First-principles data

compound  space group  case  method  remark  result
Cd6SSe5  P31m  -  HSE12s  -  calculated smallest direct gap 1.719 eV
ordered Ba1.5Sr0.5MgS2Br2  Amm2  -  HSE06 hybrid DFT  -  energy of formation -2.12 eV per atom
hafnium pentatelluride  Cmcm  sodium substituting for hafnium (NaHf), substitution level 1/6  HSE06 hybrid DFT  doubtful: it includes the strain energy of another functional's geometry  substitution energy 3.04 eV
weberite-type Gd3TaO7  C222_1  fluorine substituting for oxygen (FO) (site 3 of 5), substitution level 1/28  r2SCAN meta-GGA  -  net spin moment of the cell 83 μB; largest spin moment on one atom 6.914 μB
ordered Rb0.5Li0.5AgBr2  I222  neutral silver-on-rubidium antisite defect (AgRb), 32-atom simulation cell  DFT (PBEsol)  -  calculated widest gap near the Fermi level 1.486 eV; calculated gap between filled and empty levels 1.486 eV
Rh2PdZn3  P4/mmm  neutral zinc vacancy (VZn) (8-fold site), 24-atom simulation cell  r2SCAN meta-GGA  -  density of states within about 0.4 eV of the Fermi level 0.605 states/eV per atom
ordered GaP0.5Sb0.5  I-42d  (110) face, slab thickness = 16.3 Å  r2SCAN+D3(BJ)  -  surface energy 0.86 J/m²
tungstyl chloride  Cc  -  r2SCAN meta-GGA  -  mean electron mass 0.76 electron masses
FeZn2  I4/mmm  (110) face, slab thickness = 3.6 Å  PBEsol+DMFT  -  calculated band gap 0.00 eV
TiWPt2Al4  Pmm2  -  DFT-LDA  -  density of states within about 0.4 eV of the Fermi level 0.570 states/eV per atom
LaPtGe2  P2_1/m  neutral platinum vacancy (VPt), 32-atom simulation cell  HSE06 hybrid DFT  -  density of states within about 0.4 eV of the Fermi level 0.333 states/eV per atom
PtNi8  I4/mmm  -  HSEsol  -  density of states within about 0.2 eV of the Fermi level 0.355 states/eV per atom; spin polarisation near the Fermi level -38.57 %; largest spin moment on one atom 1.059 μB
Ag4SnSe5  I4/m  (001) face, slab thickness = 5.5 Å  HISS  -  work function 6.19 eV
ordered Si1.5Ge0.5C3  Cm  -  DFT (PBEsol)  -  volume 9.9 Å³ per atom
ordered MnClBr0.5I0.5  Cm  neutral interstitial manganese (Mn_{i}), 24-atom simulation cell  SOGGA  doubtful: the moment doesn't fit the electron count, so bands are partly filled on this k-mesh  calculated widest gap near the Fermi level 1.046 eV; calculated gap between filled and empty levels 0.000 eV
Fe13Ge3  Pm-3m  -  DFT (PBEsol)  -  density of states within about 0.4 eV of the Fermi level 0.974 states/eV per atom; spin polarisation near the Fermi level -1.03 %; largest spin moment on one atom 2.477 μB
La2ScFeO6  P-1  neutral lithium at an interstitial site (Li_{i}), 30-atom simulation cell  DFT (PBEsol)  not the ground state  calculated gap between filled and empty levels 0.000 eV
YGe2TaO8  I-4m2  neutral oxygen vacancy (VO) (site 1 of 2), 36-atom simulation cell  DFT (PBEsol)  -  calculated widest gap near the Fermi level 2.539 eV; calculated gap between filled and empty levels 2.539 eV
ordered NbWS1.5Se2.5  Pm  neutral selenium vacancy (VSe) (site 3 of 5), 24-site supercell, all Δμ = 0 relative to the elemental phases  rVV10  -  defect formation energy 3.01 eV
A15 V3Ir  Pm-3n  tin substituting for vanadium (Sn_{V}), substitution level 1/24  r2SCAN+D3(BJ)+SOC  -  density of states within about 0.4 eV of the Fermi level 0.713 states/eV per atom
RaSrBr4  R-3m  -  DD-RSH-CAM  -  calculated widest gap near the Fermi level 6.607 eV; calculated gap between filled and empty levels 6.607 eV
Sr2CaMg3  P4/mmm  (110) face, slab thickness = 11.5 Å  r2SCAN meta-GGA  -  density of states within about 0.2 eV of the Fermi level 0.916 states/eV per atom
Hf2ZrRhAu2Al3  Amm2  -  r2SCAN meta-GGA  -  lattice constant a 4.104 Å; lattice constant b 11.67 Å; lattice constant c 6.698 Å
KAuCl2  P6_3/mmc  (11-20) face, slab thickness = 7.4 Å  DFT (PBEsol)  -  electron affinity 2.30 eV
orthorhombic SrCuO2  -  rubidium substituting for strontium (RbSr), doped with 25% rubidium  r2SCAN meta-GGA  -  lattice constant a 3.756 Å; lattice constant b 16.26 Å; lattice constant c 3.872 Å; mean distance from the doped site to its 7 nearest neighbours 2.719 Å; change in volume per atom 3.749 %
Ca5Ga3  Fmmm  Ba substituting for Ca (4-fold site), 1 in 20  N12  doubtful: it includes the strain energy of another functional's geometry  substitution energy 0.35 eV
ordered MgAl0.5Ga1.5Te4  C2  -  DFT (PBEsol)  -  hole mass (harmonic mean over directions) 0.317 m_e; energy of mixing from MgGa2Te4 and MgAl2Te4 in the I-4 structure 1.403 meV/atom
TaNiGa  P-62m  (10-10) face, slab thickness = 16.3 Å  r2SCAN+rVV10  -  surface energy 3.04 J/m²
ordered Rb0.5K1.5AuSb  Pm  neutral antimony vacancy (VSb) (10-fold site), 32-atom simulation cell  r2SCAN meta-GGA  doubtful: the moment doesn't fit the electron count, so bands are partly filled on this k-mesh  net spin moment of the cell 0.750 μB; largest spin moment on one atom 0.029 μB
Ca2Zn3Ga4Si  C222  indium substituting for gallium (InGa) (site 2 of 3), substitution level 1/12  DFT (PBEsol)  -  substitution energy 0.30 eV
Zr3Ti3CoSeS  P-6  -  r2SCAN meta-GGA  -  volume 16.7 Å³ per atom
SrZnO2  Pna21  H substituting for O (site 1 of 2), 1 in 16  r2SCAN meta-GGA  -  calculated gap between filled and empty levels 0.000 eV